{"compound": "gaseous Ru((CH3)3CNH)(Me-amd)(CO)2", "system": "Me-amd: N,N'-dimethylacetamidinate", "method": "ωB97X-V", "μ_tot [D]": 3.53}
{"compound": "carbon", "space_group": "Fd-3m, cubic", "system": "substitutional palladium dopant, charge -1, spin 3/2, about Td symmetry, nucleus: C with 4 C at 1.54 Å, 4.62 Å from the atom with the most spin, mean of 4 alike", "method": "r2SCAN on HSE06 geometries", "remark": "in a test radical the isotropic part was over 25% off the all-electron value", "carbon-13 contact hyperfine coupling [MHz]": 2.18, "anisotropic ¹³C HFC A_aniso (A∥ = A_iso + 2A_aniso) [MHz]": 0.12}
{"compound": "α-cristobalite SiO2(101) surface with 4.9 single silanol groups per nm²", "system": "band of the skeletal bend at CH bonded to two C and O (mixed with the rock of CH3 bonded to C; skeletal bend at Hf bonded to two Cl and three O; 2 modes per cell) at the reacting site after the step O-HfCl3* + iPrOH → O-HfCl2(OiPr)* + HCl (earlier: HfCl4 binds at O-H and loses Cl as HCl), 1.6 nm² supercell", "method": "r2SCAN+rVV10", "remark": "such values missed their lab check in r2SCAN+rVV10; the product may have lower forms", "lowest harmonic normal-mode frequency within the band [cm^-1]": 437, "highest harmonic frequency in the band [cm^-1]": 469, "harmonic vibrational frequency for an electric field normal to the surface [cm^-1]": 469, "harmonic wavenumber for an electric field parallel to the surface [cm^-1]": 450}
{"compound": "Si30B8O72 glass (a borosilicate with cation ratio B:Si = 4:15)", "system": "one He atom, at one cell's bottleneck, in a ring of 8 Si, 2 B and 10 O atoms, centred 2.48 Å from the nearest atom of the undisturbed glass, closest contact He to O 2.55 Å", "method": "r2SCAN+rVV10", "remark": "the glass is a bond-switching model", "jump distance [angstrom]": 5.1, "maximum net displacement of a glass atom in the jump over the barrier [angstrom]": 0.1, "energy barrier for that single jump from its higher-energy side at coarser settings [eV]": 0.10, "single-hop migration barrier from the deeper site (coarser settings) [eV]": 0.11}
{"compound": "H transfer from AlH2(acac)* to the Mo(110) surface, forming AlH(acac)*", "system": "acac: acetylacetonate", "method": "optB88-vdW//rev-vdW-DF2", "remark": "this method puts whole depositions too far uphill", "reaction energy E_rxn, non-interacting separate adsorbates [eV]": -0.25}
{"compound": "elemental silicon", "space_group": "Fd-3m, cubic", "system": "Au at an Si lattice site, negative Frank partial (vacancy type),, Burgers vector 1/3⟨111⟩, line along ⟨110⟩, fault plane (111), core structure: 5/7 ring, with every atom fourfold, one defect per 15.4 Å of line", "method": "r²SCAN", "remark": "this method missed its lab check", "defect–dislocation binding energy at midgap EF, q = -1 at the core and q = 0 in the bulk, positive for attraction [eV]": 2.20, "segregation energy to the dislocation for charge state 0, sign chosen so that positive means attraction [eV]": 2.05, "segregation energy to the dislocation for charge state -1, sign chosen so that positive means attraction [eV]": 2.31}
{"compound": "H-decorated V_Si near the Si3N4/Si(001) interface", "system": "Si side of interface 1, d = 3.8 Å", "method": "HISS", "remark": "one site in one model; the defect moves or rebonds away from this site; includes a wider rearrangement of the stack; a broken-symmetry spin state; not checked against measurements", "binding energy relative to an isolated H atom with the Fermi level at the Si conduction band minimum (positive = bound) [eV]": 2.27}
{"compound": "hexagonal gallium mononitride", "system": "phosphorus substitutional on nitrogen next to a nitrogen self-interstitial, charge 0, spin 1/2, about Cs symmetry, nucleus: Ga with 3 N at 1.92 to 1.97 Å and 1 P at 2.18 Å, 2.18 Å from the atom with the most spin", "method": "DD-PBE0 on HSE06 geometries", "⁶⁹Ga quadrupolar coupling constant CQ [MHz]": 17.4, "Voronoi spin population of the atom [electrons]": 0.014}
{"compound": "monoclinic hafnium(IV) oxide", "system": "barium substitutional on hafnium next to a fluorine substitutional on oxygen, at the O site with 3 Hf neighbors (average distance 2.08 Å), spin moment 1 μB in the 0 charge state and 0 μB in the -1 charge state", "method": "r²SCAN", "remark": "one charge is never the lowest (negative U); this method missed its lab check", "charge-state transition level (0/-) referenced to the VBM [eV]": 0.71, "charge-state transition level (0/-) under the CBM [eV]": 3.87}
{"compound": "excess Rh atom in non-crystalline La2Si2O7", "system": "cell average, taking the minimum-energy configuration from each cell", "method": "HSE06 on r2SCAN geometries", "remark": "not checked against measurements; a learned potential made the glass", "charge-state transition level (3+/2+) referenced to the VBM [eV]": 1.87, "charge-state transition level (2+/+) referenced to the VBM [eV]": 2.57, "charge-state transition level (+/0) referenced to the VBM [eV]": 3.60, "charge-state transition level (0/-) referenced to the VBM [eV]": 4.05}
{"compound": "non-crystalline In-Zn oxide of metal composition In:Zn = 5:1", "system": "O atom (bonded to 4 In; 3.38 Å from the defect) (the lower in coupling of 2 such) at interstitial H (charge +1; as a hydroxyl; nearest metals Zn at 2.4 Å, In at 2.6 Å, In at 2.7 Å, In at 3.0 Å and In at 3.1 Å)", "method": "LAK on r2SCAN geometries", "remark": "such values missed their lab check; a learned potential made the glass", "C_Q(¹⁷O) [MHz]": -2.39}
{"compound": "(001)-stacked superlattice of perovskite-structured SrTiO3 and SrHfO3", "system": "1 then 3 cation planes, unstressed, s.g. Pc, a ≤ b in pseudocubic axes, monodomain, 0 K, at constant strain", "method": "r2SCAN+rVV10 with PBEsol's Born charges and ε∞", "remark": "not checked against measurements; the cell is polar, so this may be a frozen ferroelectric's response; omits the quantum motion that keeps real SrTiO3 non-polar", "static relative permittivity εr (lowest principal value)": 28.3, "intermediate principal static relative permittivity": 29.1, "largest eigenvalue of the static dielectric tensor": 35.7}
{"compound": "the reaction Ru(C6H6)(tmm)* → Ru(tmm)* + C6H6* on Ru(0001) precovered with 7.5 CO per nm²", "system": "1.59 nm² cell, tmm: trimethylenemethane", "method": "RPBE//rev-vdW-DF2", "remark": "DFT didn't follow the whole path; the reactant is unbound in this method, so this means little", "activation barrier relative to the adsorbed reactant [eV]": 0.98}
{"compound": "h-boron nitride", "space_group": "P6_3/mmc, hexagonal", "system": "aluminum substitutional on boron next to an aluminum substitutional on boron, at the measured lattice, charge +1, spin 1/2, about C2 symmetry, nucleus: Al with 4 N at 1.75 to 2.02 Å, part of the defect, 1.8 Å from the atom with the most spin, mean of 2 alike", "method": "r2SCAN on HSE06 geometries", "remark": "the isotropic part lacks core polarization", "isotropic hyperfine parameter a for ²⁷Al [MHz]": -33.6, "²⁷Al dipolar hyperfine coupling b (A∥ = a_iso + 2b) [MHz]": 2.57}
{"compound": "amorphous form of InGaZnO4", "system": "H atom (neighbours Zn at 1.66 Å (which has 3 O), Zn at 1.81 Å (3 O); nearest O at 2.27 and 2.46 Å) at an O vacancy with one H 2.5 Å away (charge 0; as H on metal; the missing O was bonded to 2 In and 2 Zn; the metals nearest to the vacant site are In at 2.3 Å, Zn at 2.4 Å, Zn at 2.4 Å, In at 2.8 Å and Zn at 2.9 Å)", "method": "HSE06 on r2SCAN geometries", "remark": "a learned potential made the glass; it may ionize in a larger cell; this form is never the stable one in HSE06", "s contribution to the local spin moment in the PAW sphere [electrons]": 0.004}
{"compound": "complex of F with a Ge dangling bond (three Ge neighbors) in the vicinity of the Ge(001)/GeO2 interface", "system": "Ge side of interface 2, d = 1.4 Å", "method": "HSE", "remark": "one site in one model; the site was built around H, so may be tight; a lower structure may be missing; not checked against measurements", "F binding energy for a Fermi level at the top of the Ge valence band, measured from interstitial F lying 7.5 Å into the Ge (positive means bound) [eV]": 1.68, "Eb (relative to F_i at 7.5 Å depth in Ge, EF = EV + Eg/2 of Ge, positive if bound) [eV]": 1.34, "Eb (relative to F_i at 7.5 Å depth in Ge, EF = EC of Ge, positive if bound) [eV]": 0.68}